We ran DFT (r2SCAN) on the (10-12) face of hexagonal barium titanium oxide (outermost layer 2 O, subsurface Ba3O3 (out of Ba4O4), Ti and O, from the bulk band edges) and found that its ionization potential is 4.99 eV.
We ran DFT (r2SCAN) on the (1 0 0) face of In4Pd2Y5 (Pbam) (outermost layer Y, subsurface In) and found that its work function is 3.49 eV.